First-principles data

Crystal  Space group  Case  Theory  Ionisation energy [eV]
CdZn2S2Te  P3m1  (11-20) surface, 10.2 Å film  HISS  6.11